V_S + N near the interface of amorphous Al$_{2}$O$_{3}$ on single-layer MoS$_{2}$, 1L-MoS$_{2}$ side of interface 1, defect-interface separation 1.5 Å / HISS (remark: one site in one model; the same calculation in HSE06 missed its lab check) / trap level E$_{t}$(+1/0) measured from E$_{V}$ of the MoS$_{2}$ monolayer: 0.08 eV / trap level E$_{t}$(0/-1) measured from E$_{V}$ of the MoS$_{2}$ monolayer: 0.86 eV
an S vacancy with added H near the interface of amorphous HfO2 on monolayer MoS2, 1.5 Å into the monolayer MoS2 from interface 1 / HSE06+D3(BJ) (remark: one site in one model; the passivant doesn't stay bonded at the defect; a broken-symmetry spin state; its depth differs with its charge; this method missed its lab check) / trap level E$_{t}$(0/-1) measured from E$_{V}$ of the MoS$_{2}$ monolayer: 1.75 eV
H interstitial near the amorphous SiO$_{2}$/monolayer MoS$_{2}$ interface, 0.4 Å from interface 1 on the monolayer MoS$_{2}$ side, q = +1: bonded to 1 O, q = -1: bonded to 1 H / HSE06+D3(BJ) (remark: one site in one model; includes a wider rearrangement of the stack; the defect moves or rebonds away from this site; its depth differs with its charge; this method missed its lab check) / trap level E$_{t}$(+1/-1) measured from E$_{V}$ of the MoS$_{2}$ monolayer: 1.66 eV / (+1/-1) CTL below the CBM of monolayer MoS$_{2}$: 0.46 eV / thermodynamic transition level ε(+1/-1) relative to the valence band maximum of amorphous SiO$_{2}$: 4.36 eV / E$_{C}$ − E$_{t}$ (+1/-1, a-SiO$_{2}$): 3.11 eV